Calculated properties

Q: What does transition-state theory on r2SCAN+rVV10 (no better than guessing on published processes) give for the initial uptake of MoO2Cl2 after the inhibitor (dimethylamino)trimethylsilane (100 Pa; a layer with a one-molecule gap in each cell wherever it stays, which leaves bare HfO2 with none) on bare Mo(110) versus bare amorphous HfO2 (gas-phase precursor at a pressure of 10 Pa) (remark: this method missed its lab check on sticking probabilities; first steps on ideal surfaces, not a film's selectivity; one patch of a glass that a learned potential made; this approach missed its lab check on selectivity; uptake on Mo(110) may be too high; uptake on bare HfO2 may be too high)?
A: The log10 of the uptake rate on Mo(110) over that on bare HfO2 (250 °C) is 0.0, the log10 of the uptake rate on Mo(110) over that on bare HfO2 (400 °C) is 0.0 and the log10 of the uptake rate on Mo(110) over that on bare HfO2 (550 °C) is 0.0.